{"formula": "(101) face of alpha-cristobalite SiO2 carrying 4.9 hydroxyls per square nanometre as single silanols", "case": "Si atom (in H5O3Si2; bonded to H, O and Si, and to O of the surface) of the adsorbed product of the step O-SiH2(SiH3)* + O3 → O-SiH(SiH3)(OOOH)* (earlier: Si3H8 binds at O-H and loses SiH3 as SiH4), at a coverage of 0.61/nm²", "xc": "r²SCAN ΔSCF on r²SCAN+rVV10 geometries", "remark": "not checked against measurements; the product may have lower forms", "core-level Si 2p3/2 binding-energy shift (relative to Si bonded to 2 H and 2 Si in gaseous Si3H8) [eV]": 1.15, "initial-state part of the Si 2p3/2 shift (relative to Si bonded to 2 H and 2 Si in gaseous Si3H8) [eV]": 1.35, "final-state (screening) part of the Si 2p3/2 shift (relative to Si bonded to 2 H and 2 Si in gaseous Si3H8) [eV]": -0.20}
{"formula": "Si0.5Ge0.5(100)-p(2×2) (clean, asymmetric-dimer model)", "case": "Si atom (in Cl5Si2; bonded to 3 Cl and Si) of reacted Si2Cl6 (split into Cl5Si2 (on Ge) and Cl (on Si)), at a coverage of 0.82/nm²", "xc": "r²SCAN ΔSCF on r²SCAN+rVV10 geometries", "remark": "not checked against measurements; one random arrangement of the alloy; other products may be lower", "Si 2p3/2 core-level shift (CLS) from the line of Si with bonds to 3 Cl and to Si in gas-phase Si2Cl6 [eV]": -1.38, "initial-state Si 2p3/2 CLS vs. Si with 3 Cl and one Si as nearest neighbors in Si2Cl6 vapor [eV]": 0.27, "final-state contribution to the Si 2p3/2 core-level shift relative to Si bonded to 3 Cl and Si in gas-phase Si2Cl6 [eV]": -1.65}
{"formula": "clean (111) surface of palladium", "case": "Si atom (in C3H9Si; bonded to 3 C, and to Pd of the surface) of reacted SiHMe3 (split into C3H9Si (on Pd) and H (on Pd)), at a coverage of 0.95/nm²", "xc": "RPBE ΔSCF on r²SCAN+rVV10 geometries", "remark": "not checked against measurements; other products may be lower", "core-level Si 2p3/2 binding-energy shift (relative to Si bonded to H and 3 C in gaseous SiHMe3, after adding the adsorbate-free surface's work function) [eV]": -1.65}
{"formula": "clean (111) surface of aluminum", "case": "Si atom (in Cl3Si; bonded to 3 Cl, and to Al of the surface) of the adsorbed product of the step SiCl4 → SiCl3* + Cl*, at a coverage of 0.91/nm²", "xc": "r²SCAN ΔSCF on r²SCAN+rVV10 geometries", "remark": "not checked against measurements; the product may have lower forms", "shift in Si 2p3/2 core ionisation energy (binding energy plus adsorbate-free surface work function) relative to silicon attached to 4 Cl in SiCl4 gas [eV]": -4.59, "initial-state Si 2p3/2 binding energy shift (vs. Si bound to 4 Cl in gaseous SiCl4, work function of the adsorbate-free surface added) [eV]": -1.92, "final-state (FS) term of the Si 2p3/2 CLS (ref. Si bound to 4 Cl in SiCl4 gas, adsorbate-free surface WF added) [eV]": -2.67}
{"formula": "H/Ge(100)-(2×1) (1 ML, one H per dimer atom)", "case": "Si atom (in C4H13N2Si; bonded to H and 2 N, and to Ge of the surface) of the adsorbed product of the step Ge-H* + SiH(NMe2)3 → Ge-SiH(NMe2)2* + HNMe2, at a coverage of 0.78/nm²", "xc": "r²SCAN ΔSCF on r²SCAN+rVV10 geometries", "remark": "not checked against measurements; the product may have lower forms", "core-level Si 2p3/2 binding-energy shift relative to Si bonded to H and 3 N in gaseous SiH(NMe2)3 [eV]": -1.17, "initial-state part of the Si 2p3/2 shift (relative to Si bonded to H and 3 N in gaseous SiH(NMe2)3) [eV]": 0.88, "final-state (screening) part of the Si 2p3/2 shift (relative to Si bonded to H and 3 N in gaseous SiH(NMe2)3) [eV]": -2.05}
{"formula": "clean β-Si3N4(0001) surface", "case": "Si atom (in Cl4Si2; bonded to Cl and Si, and to 3 N of the surface) of reacted Si2Cl6 (split into Cl4Si2 (on N and Si) and 2 × Cl (on Si)), at a coverage of 0.67/nm²", "xc": "r²SCAN ΔSCF on r²SCAN+rVV10 geometries", "remark": "not checked against measurements; the surface is metastable, as it has a lower form; other products may be lower", "Si 2p3/2 core-level shift (CLS) from the line of Si with bonds to 3 Cl and to Si in gas-phase Si2Cl6 [eV]": -0.79, "initial-state Si 2p3/2 CLS vs. Si with 3 Cl and one Si as nearest neighbors in Si2Cl6 vapor [eV]": 0.71, "final-state contribution to the Si 2p3/2 core-level shift relative to Si bonded to 3 Cl and Si in gas-phase Si2Cl6 [eV]": -1.50}
{"formula": "bare, unpassivated (001) surface of the monoclinic polymorph of HfO2", "case": "Si atom (bonded to 3 H and Si) of intact adsorbed Si2H6, at a coverage of 0.95/nm²", "xc": "HSE06 ΔSCF on r²SCAN+rVV10 geometries", "remark": "not checked against measurements; the surface is metastable, as it has a lower form; at best metastable, as a reacted form is lower; a bond of the surface opens", "Si 2p3/2 core-level shift (CLS) from the line of Si with bonds to 3 H and to Si in gas-phase Si2H6 [eV]": -0.39}